According to PET-MAD-S 1.6 (machine-learned potential), BiTeF (P63mc) has an isotropic shear modulus μ (Hill approximation) of 9.80 GPa, a VRH-averaged elastic modulus E of 26.08 GPa, an elastic stiffness coefficient c11 of 74.43 GPa, an elastic stiffness coefficient c12 of 27.74 GPa, an elastic stiffness coefficient c13 of 12.25 GPa and an elastic stiffness coefficient c33 of 23.02 GPa.

At the PET-OMAD-S (machine-learned potential) level, Al2Te3 (Imm2) (remark: without LO-TO splitting) shows a highest optical phonon frequency at Γ of 348 cm-1.

According to PBEsol, BiAlO3 (C2/m) (biaxially strained by +2% in the (001) plane) has an energy relative to the unstrained structure of 5.098 meV atom⁻¹ and a ⟨σ∥⟩ (tension positive) of 3.396 GPa.

According to SOGGA, CuNiZrSi2 (I-4m2) ([100] axis strained uniaxially by +1.2%) has a near-Fermi-level density of states (DOS, window half-width ≈ 0.2 eV) of 0.275 states/eV per atom, an energy relative to the unstrained structure of 1.105 meV atom⁻¹ and an applied uniaxial stress (σ > 0 for tension) of 2.344 GPa.